Calculated properties

With r2SCAN meta-GGA, we obtain for the yttrium copper hafnium oxide Y$_{2}$CuHfO$_{6}$ [Pc, no. 7] a largest atomic moment of 0.51 μB, a magnetisation of 0.00 T and a lead of parallel spins over the best other order of -108 meV per magnetic atom.

With r2SCAN meta-GGA, we obtain for BaV$_{3}$NS$_{4}$ [Pmmn, no. 59] a largest atomic moment of 1.55 μB, a magnetisation of 0.00 T and a lead of parallel spins over the best other order of -34 meV per magnetic atom.

With r2SCAN+U, we obtain for the nickel tungsten oxide Ni$_{2}$WO$_{5}$ [P2$_{1}$/c, no. 14] a largest atomic moment of 1.69 μB, a magnetisation of 0.00 T and a lead of parallel spins over the best other order of -5 meV per magnetic atom.

Calculations on CuZnO2 [Cmmm] with r2SCAN+U yield a largest atomic moment of 0.65 μB, a magnetisation of 0.00 T and a lead of parallel spins over the best other order of -57.2 meV per magnetic atom.